Computed values

formula & space group & functional & shear modulus of elasticity [GPa] & Young modulus [GPa] \\
\hline
BeZnSi2P4 & I-4 & r²SCAN+rVV10 & 67 & 164 \\
Y6ThSe8 & Cmmm & DFT (r2SCAN) & 37 & 95 \\
Li$_4$ZnN$_2$ & R$\bar{3}$m & DFT (r2SCAN) & 48 & 118 \\
GdAg24InAl6F48 & P-1 & DFT (r2SCAN) & 11 & 32 \\
Si$_2$O$_3$Cl$_2$ & R$\bar{3}$ & r²SCAN+rVV10 & 4 & 10 \\
Ba$_7$LaMnNb$_{15}$O$_{48}$ & P1 & DFT (r2SCAN) & 51 & 132 \\
AgAl2LiO8Zn4 & Pm & DFT (r2SCAN) & 43 & 115 \\
Hf$_3$Zr$_3$O$_{10}$Se$_2$ & Pc & r²SCAN+rVV10 & 97 & 248 \\
Ti$_3$Nb$_2$O$_{10}$ & P4$_2$/mnm & r²SCAN+U & 90 & 235 \\
Cd$_3$SbI$_3$ & Cmc2$_1$ & r²SCAN+rVV10 & 7 & 19 \\
B2TeO6 & P-1 & r²SCAN+rVV10 & 42 & 100 \\
PdPtIn2 & P-3m1 & DFT (r2SCAN) & 25 & 69 \\
Mg2CdS3 & Fdd2 & DFT (r2SCAN) & 20 & 53 \\
SbS$_2$ & C2/m & r²SCAN+D4 & 16 & 40 \\
Cs$_3$KRa$_4$Bi$_4$Te$_4$O$_{24}$ & P$\bar{4}$2m & DFT (PBEsol) & 62 & 158 \\
Zr$_2$Sn & Pnma & DFT (r2SCAN) & 52 & 136 \\
LiY$_6$Mg$_{22}$ & R3m & DFT (r2SCAN) & 24 & 60 \\
Na$_9$TlCl$_{10}$ & Cmmm & r²SCAN+rVV10 & 15 & 38 \\
MnCo$_{10}$Al$_9$ & P1 & DFT (r2SCAN) & 107 & 265 \\
YHf$_2$ZrN$_4$ & R$\bar{3}$m & DFT (r2SCAN) & 158 & 391 \\
NbBe$_2$C$_2$ & P$\bar{3}$m1 & DFT (r2SCAN) & 231 & 531 \\
monoclinic Gd$_2$MoO$_6$ & - & DFT (r2SCAN) & 55 & 142 \\
Ni2Cu2Zn3Ge & P4/mmm & r²SCAN+rVV10 & 37 & 102 \\
Fe$_5$Ir$_4$Al & Cmmm & DFT (r2SCAN) & 111 & 286 \\
RbCa$_2$AsI$_2$ & P$\bar{3}$m1 & r²SCAN+rVV10 & 17 & 42 \\
NbS & I41md & DFT (r2SCAN) & 103 & 261 \\
CsPt$_4$Ga$_3$ & P4/mmm & r²SCAN+rVV10 & 31 & 77 \\
CsTaO3 & Fd-3m & r²SCAN+rVV10 & 98 & 243 \\
Ca$_7$PtGa$_{16}$Se$_{16}$S$_{16}$ & P2 & DFT (PBEsol) & 21 & 52 \\
Ni3CrO4(SO4)2 & P-1 & r²SCAN+rVV10 & 60 & 150 \\
SrHf2N3 & C2/m & DFT (r2SCAN) & 137 & 332 \\
Cs$_3$V$_{13}$O$_{28}$F$_{12}$ & I$\bar{4}$3m & DFT (r2SCAN) & 10 & 25 \\